{"formula": "dehydrated amorphous SiO2 with strained, exposed Si sites and 1.4 free OH/nm²", "case": "surface Si atom (bonded to 3 O, and to O of the adsorbate; 1.5 Å below the adsorbate-free surface's top heavy atom) beside reacted hexafluoroacetylacetone (enol) (split into C5HF6O2 (on Si) and H (on O)), 0.69 nm⁻² coverage", "xc": "r²SCAN+rVV10", "remark": "one small patch, and a learned potential made the glass; the surface is metastable, as it has a lower form; other products may be lower", "shortest bond length Si-O [Å]": 1.60, "longest bond length Si-O [Å]": 1.62, "bond length Si-O (to the adsorbate) [Å]": 1.65}